Computed values

[PBEsol] Ti3Ga (space group P4/mmm) (remark: doubtful: it relaxed to a cell whose proportions differ from the given one's by over 8%): D(E) averaged from about 0.2 eV below to about 0.2 eV above E_F = 1.519 states/eV per atom, avg. Fermi velocity v_F = 2.222 10⁵ m/s
[PBEsol] α-MgH₂ (space group P4₂/mnm): calculated E_g = 3.47 eV
[LDA] ZnPbO₂ (space group P4mm): mean atomic volume = 15.5 Å³/atom
[LDA] VW3MoC4N (space group Cm), +2.25% uniaxial strain along [100]: D(E) averaged from about 0.2 eV below to about 0.2 eV above E_F = 0.171 states/eV per atom